Simulation summary

HSE06 (relaxed in HSE06) predicts that missing oxygen atom in a low-density amorphous InGaZnO4 network of 5.53 g/cm³ (168-atom model no. 5, EF = E_CBM, chemical potential from ½O2) (remark: a learned potential made the glass; not checked against measurements; corrected for the glass's own relaxation) has an E_f + Em (lowest formation energy, long-range migration barrier), q = +2 of 4.02 eV. transition-state theory on r2SCAN+rVV10 predicts that HfI4 adsorbed on a full inhibitor layer of butylphosphonic acid (bound by BuPO3H2 + OH* → PC4H10O3* + H2O; 3.4 per nm²), less one molecule per cell, on amorphous SiO2 surface bearing 4.1 OH groups per nm² (supercell area of 1.45 nm²) (remark: not checked against measurements; one patch of a glass that a learned potential made; the slab has a lower form; with estimated vibrations) has an Arrhenius activation energy of molecular desorption at 250 °C of 2.21 eV, a log10 of the pre-exponential factor for molecular desorption in s⁻¹ at 250 °C of 17.9, a common logarithm of k_des in s⁻¹ for the molecularly adsorbed species leaving intact at 150 °C of -8.4, a common logarithm of k_des in s⁻¹ for the molecularly adsorbed species leaving intact at 250 °C of -3.4 and a common logarithm of k_des in s⁻¹ for the molecularly adsorbed species leaving intact at 350 °C of 0.0.